HISS gives tetragonal Sr₂Mn₂OSe₂F₂ in I4/mmm a theoretical width of the largest electronic gap close to E_F of 3.501 eV, a theoretical E_LUMO − E_HOMO of 3.501 eV and a maximum site-projected spin moment of 4.295 μB.
SCAN+rVV10 gives neutral antisite Zr on the Sb sublattice (9-fold site) in tetragonal Zr₂GaSb₃ in P4̄m2 (24-atom supercell, referenced to the pure elements) (remark: doubtful: it includes the strain energy of another functional's geometry) a defect formation energy of 2.58 eV.